{"compound": "adsorbate-free Ru(0001) surface", "system": "ordered monolayer of the carboxylic acid C9H18O2 (R-COOH → RCOO* + ½ H2, R = octyl), 5.29 molecules per nm², 1 per cell", "method": "optB88-vdW on rev-vdW-DF2 geometries", "remark": "not checked against measurements; noisy by about 0.05 eV", "work function of the uncoated surface [eV]": 5.32}
{"compound": "adsorbate-free Mo(110) surface", "system": "ordered monolayer of the carboxylic acid C7H6O2 (R-COOH → RCOO* + ½ H2, R = phenyl), 4.09 molecules per nm², 2 per cell", "method": "r2SCAN+rVV10 on rev-vdW-DF2 geometries", "remark": "not checked against measurements", "work function of the uncoated surface [eV]": 4.77}
{"compound": "adsorbate-free Cu(111) surface", "system": "ordered monolayer of the phosphonic acid C2H7O3P (R-PO(OH)2 → RPO3H* + ½ H2, R = ethyl), 3.64 molecules per nm², 1 per cell", "method": "optB88-vdW on rev-vdW-DF2 geometries", "remark": "not checked against measurements; noisy by about 0.05 eV", "work function of the uncoated surface [eV]": 5.08}
{"compound": "adsorbate-free Ag(111) surface", "system": "ordered monolayer of the thiol C12H10S (R-SH → RS* + ½ H2, R = biphenyl-4-yl), 3.97 molecules per nm², 2 per cell", "method": "rev-vdW-DF2", "remark": "not checked against measurements", "work function of the uncoated surface [eV]": 4.80}
{"compound": "bare W(110)", "system": "ordered monolayer of the phosphonic acid C4H11O3P (R-PO(OH)2 → RPO3* + H2, R = butyl), 4.72 molecules per nm², 1 per cell", "method": "optB88-vdW on rev-vdW-DF2 geometries", "remark": "not checked against measurements; noisy by about 0.05 eV", "work function of the uncoated surface [eV]": 5.07}